tribarium diphosphide [P-3m1] was studied in WC (remark: doubtful: the gap is so narrow that the bands may be crossed or inverted), where its calculated minimum direct band gap equals 0.208 eV.
HfO2 [Pmn21] was studied in RS-DDH, where its calculated minimum direct band gap equals 6.252 eV. Measurements on HfO2 (phase not stated) find a smallest direct gap of 5.9 eV.
Within HSE06, the cadmium mercury zinc telluride Cd2HgZnTe4 [P-4m2] is found to have a calculated minimum direct band gap of 1.162 eV.
Be3Hg2Se3Te2 [Cm] was studied in evGW0@r2SCAN, where its calculated minimum direct band gap equals 1.435 eV.